Computed values

Q: What does RPBE//rev-vdW-DF2 give for the reaction CH3C(CH)C(CH2)(CH3)O* + O* → CH3C(C)C(CH2)(CH3)O* + OH* on Ru(0001) (remark: not checked against measurements)?
A: The surface reaction energy ΔE, each adsorbate in its own cell is 0.12 eV.

Task: estimate the r2SCAN+rVV10 result for the reaction C4H12NSi* + H2O → C4H13NOSi + H* at a full inhibitor layer of bis(dimethylamino)dimethylsilane (bound by SiMe2(NMe2)2 + H* → SiC4H12N* + C2H7N; 3.1 per nm²) on amorphous Ta2O5 with 4.7 OH per nm² (1.27 nm² cell) (remark: this method missed its lab check on layers' densities and losses; one patch of a glass that a learned potential made; the slab has a lower form).
Answer: reaction energy before product desorption, relative to the separated reactants -0.44 eV, net reaction energy with reactants and products at infinite separation 0.56 eV and energy required to desorb the gaseous product 1.00 eV

Task: estimate the optB88-vdW//rev-vdW-DF2 result for CH$_{3}$CHCCCH$_{2}$* → CH$_{3}$CCCCH$_{2}$* + H* on Ru/Si-terminated RuSi(110) with the CsCl structure (remark: not checked against measurements).
Answer: surface reaction energy ΔE, each adsorbate in its own cell 0.96 eV

Q: What does rev-vdW-DF2 on r2SCAN+rVV10 geometries give for the reaction Si-O + HF → Si-F + H-O of one molecule with one Si-O bond in phosphorus-doped oxide (PSG) with 1 P per 8 Si (Si$_{32}$P$_{4}$O$_{74}$ cell) (for one 1.63 Å Si–O bond selected for low product energy, attacked Si coordinated by 4 O, leaving O by 2 Si, Si–O–Si angle 156°) (remark: the same calculation in r2SCAN+rVV10 missed its lab check on reaction energies; the glass is a bond-switching model)?
A: The reaction energy relative to the gas-phase molecule and the pristine glass (negative = exothermic) is -0.64 eV.